Calculations on wurtzite LiCl with r2SCAN yield a calculated min. direct gap of 6.772 eV. As measured, LiCl (rock-salt, Fm-3m) has a band gap of 9.5 eV (approximate).
Calculations on InGaS2 (P-3m1) with PBEsol+D3 yield a calculated min. direct gap of 1.000 eV.